Computed values

1. bare (110) face of tungsten, TaCl5 adsorbed, 1.13 nm² supercell: r2SCAN+rVV10 minimum Ta(molecule)–W(surface) distance 2.77 angstrom, minimum Cl(molecule)–W(surface) distance 2.46 angstrom, maximum relative elongation of the molecule's Ta–Cl bonds on adsorption 11 %, q_Bader of the adsorbed molecule -1.32 e